Simulation summary

cubic aluminium antimonide, Te atom occupying a Sb lattice site (TeSb), 1E20 defects/cc, defect charge +1, free-carrier scattering off by HSE06 (partly with r2SCAN force constants) + T-matrix and Boltzmann transport (remark: the same calculation in r2SCAN missed its lab check on dopants that give free carriers; the defect's scattering is probably a little low) → mean phonon-defect scattering rate from the force-constant change alone (0.5 THz) 0.0018 ns⁻¹, mean phonon-defect scattering rate from the force-constant change alone (1 THz) 0.035 ns⁻¹, mean phonon-defect scattering rate from the force-constant change alone (1.5 THz) 0.50 ns⁻¹, mean phonon-defect scattering rate from the force-constant change alone (2 THz) 2.9 ns⁻¹, mean phonon-defect scattering rate from the force-constant change alone (3 THz) 2.2 ns⁻¹
amorphous InGaZnO4 (cooled at 3 K/ps), In atom (bonded to 5 O; 3.18 Å from the defect) at an O vacancy holding one H (charge -1; as H on metal; the missing O was bonded to 2 In and 1 Ga; nearest metals Ga at 1.7 Å, In at 1.8 Å, In at 2.2 Å, Ga at 3.3 Å and Zn at 3.5 Å) by LAK on r2SCAN geometries (remark: such values missed their lab check, which had only other elements; a learned potential made the glass; it may ionize in a larger cell; metals trap two of the electrons, and in HSE06 such forms are almost never as stable as charge +1) → quadrupole coupling C_Q of ¹¹⁵In -272 MHz
Nb(CH3O)* + H* → Nb* + CH3OH* step on the Si-terminated (10-12) facet of NbSi2 by harmonic transition-state theory on RPBE//rev-vdW-DF2 (remark: the surface itself rearranges; a much lower path may exist) → log10 of the backward rate constant in s⁻¹ (300 °C, per site at unit coverages) 8.6
beryllium–silver neutral-atom pair in isolation, beryllium projectile, silver target at rest, energies in the laboratory system, classical scattering by the repulsive branch of the lowest state identified by scalar-relativistic r2SCAN (remark: not checked against measurements) → nuclear stopping cross section (at 108 eV) 35.0 eV Å², nuclear stopping cross section (at 325 eV) 58.4 eV Å², nuclear stopping cross section (at 1084 eV) 85.5 eV Å², nuclear stopping cross section (at 3251 eV) 108 eV Å²
monoclinic hafnium(IV) oxide [P21/c, no. 14], complex of an Al atom occupying a Hf lattice site and a H interstitial defect (Al_Hf–H_i), charge -2, C1 symmetry, local vibrational mode: the highest of 3 by HSE06 at r2SCAN's lattice → harmonic wavenumber 1406 cm-1
gaseous TaI4, name: tantalum tetraiodide by binary-encounter-Bethe (BEB) theory on Hartree-Fock orbitals with an ωB97M-V threshold (remark: not checked against measurements; its ionization threshold is unsure; Hartree-Fock's electronic state may differ from DFT's) → total electron-impact ionization cross section at 8 eV 0.176 Å², total electron-impact ionization cross section at 10 eV 0.503 Å², total electron-impact ionization cross section at 12 eV 2.11 Å², total electron-impact ionization cross section at 15 eV 6.95 Å², total electron-impact ionization cross section at 20 eV 13.5 Å², total electron-impact ionization cross section at 30 eV 20.4 Å²
Ta2O5 (amorphous), one He atom by rev-vdW-DF2 on r2SCAN+rVV10 geometries (remark: not checked against measurements; a learned potential made the glass; in some cells the barrier is only a lower bound for its path) → barrier to permeation (highest point of the easiest path through the glass, relative to the free gas, median over 5 cells) 0.90 eV, barrier to diffusion (highest point of the easiest path through the glass, relative to the lowest site, median over 5 cells) 0.91 eV
reaction Al(acac)(CH3)* → Al(CH3)* + acac* on Al-terminated RuAl(100), acac: acetylacetonate by RPBE//rev-vdW-DF2 (remark: this method puts whole depositions too far uphill) → reaction energy (each species adsorbed separately) 1.73 eV
a free-standing (101) film of 2 cation layers cut from tetragonal (P42/nmc) Hf0.5Zr0.5O2, indexed on a 3.6 × 3.6 × 5.2 Å cell, Hf and Zr in alternate planes, with 4 H2O taken up on each face per 45 Å² cell by HSE06 on r2SCAN+rVV10 geometries (remark: not checked against measurements; sensitive to the arrangement of H) → magnitude of the difference between its faces' vacuum levels 0.03 eV, change in ionisation energy from the bare film (from the bulk band edge, mean of both faces) -1.68 eV
A-lanthanum sesquioxide, Fe atom occupying a La lattice site (FeLa), most stable configuration of each charge state by r²SCAN (remark: the supercell may bias an open shell's anisotropy; not checked against measurements) → slope of the formation energy with tensile biaxial strain in the (001) plane (charge +1, Fermi level at the valence band top) 170 meV/%, slope of the formation energy with tensile strain under uniaxial stress along [100] (charge +1, Fermi level at the valence band top, minimum over orientations) 6 meV/%, slope of the formation energy with tensile strain under uniaxial stress along [100] (charge +1, Fermi level at the valence band top, maximum over orientations) 46 meV/%
single adatom of Mo on Co(0001) with one quarter of its top-layer sites taken by Pd by RPBE (remark: not checked against measurements; functionals disagree on its spin; the added element's arrangement is assumed) → hopping diffusion barrier in the easiest direction 0.889 eV, barrier for exchange with a surface atom 1.388 eV
α-aluminum(III) oxide [R-3c, no. 167], P atom occupying an O lattice site (PO), 1E20 defects/cc, defect charge -1, free-carrier scattering off by HSE06 (partly with r2SCAN force constants) + T-matrix and Boltzmann transport (remark: the same calculation in r2SCAN missed its lab check on dopants that give free carriers; the defect's scattering is probably a little low) → mean phonon-defect scattering rate from the force-constant change alone (2 THz) 1.5 ns⁻¹, mean phonon-defect scattering rate from the force-constant change alone (3 THz) 8.6 ns⁻¹, mean phonon-defect scattering rate from the force-constant change alone (4 THz) 38 ns⁻¹, mean phonon-defect scattering rate from the force-constant change alone (6 THz) 240 ns⁻¹, mean phonon-defect scattering rate from the force-constant change alone (8 THz) 210 ns⁻¹, mean phonon-defect scattering rate from the force-constant change alone (12 THz) 230 ns⁻¹
clean Ru(0001), reaction MoCl5 → MoCl4* + Cl* at a full inhibitor layer of butanal (bound by butanal → C4H7O* + ½ H2; 3.8 per nm²), lateral cell area: 1.57 nm² by optB88-vdW//r2SCAN+rVV10 (remark: not checked against measurements; a higher saddle may lie on the way; from a constrained structure, not a true saddle; the inhibitors move aside, over an unknown barrier; the top may be a constrained point on the way into the layer) → transition-state energy (relative to the separated reactants) -1.25 eV, shift of the transition-state energy by the inhibitor (inhibited less uninhibited surface, each at its best site) 3.71 eV
deposition of Mo(s) from MoCl5(g) and 5/2 CH3OH(g), releasing 5/2 HCHO(g) and 5 HCl(g) by ωB97M-V with measured sublimation enthalpies (remark: this method missed its lab check) → reaction enthalpy at 298 K 1.39 eV
amorphous indium gallium zinc oxide with an atomic ratio of In:Ga:Zn = 1:1:2, O atom (bonded to 3 In and 1 Zn; 3.44 Å from the defect) at interstitial H (charge +1; as a hydroxyl; nearest metals Zn at 2.4 Å, Zn at 2.6 Å, Zn at 2.9 Å, In at 2.9 Å and In at 3.4 Å) by LAK on r2SCAN geometries (remark: such values missed their lab check; a learned potential made the glass) → quadrupole coupling C_Q of ¹⁷O 1.51 MHz
amorphous InGaO_x (In/Ga = 1/2), In atom (bonded to 5 O; 2.80 Å from the defect) at interstitial H (charge -1; as a hydroxyl; nearest metals In at 2.4 Å, In at 2.7 Å, In at 2.7 Å, In at 2.8 Å and In at 3.0 Å) by HSE06 on r2SCAN geometries (remark: such values missed their lab check, which had only other elements; a learned potential made the glass; it may ionize in a larger cell; metals trap two of the electrons, and in HSE06 such forms are almost never as stable as charge +1; includes a lasting rearrangement of the glass) → quadrupole coupling C_Q of ¹¹⁵In -153 MHz